First-principles data

r²SCAN ΔSCF on r²SCAN+rVV10 geometries run on clean Cu(111) surface, surface Cu atom (bonded to 9 Cu, and to Si of the adsorbate; level with the adsorbate-free surface's top heavy atom; one of 2 alike) beside reacted SiMe2Cl2 (split into C2H6ClSi (on Cu) and Cl (on Cu)), coverage 1.14 per nm² (remark: its lab check passed, but had no case like this; other products may be lower) finished: core-level Cu 2p3/2 binding energy (from the Fermi level, calibrated to one measured line) = 932.85 eV, core-level Cu 2p3/2 binding-energy shift (relative to the substrate's own line) = 0.05 eV, initial-state part of the Cu 2p3/2 shift (relative to the substrate's own line) = 0.04 eV, final-state (screening) part of the Cu 2p3/2 shift (relative to the substrate's own line) = 0.01 eV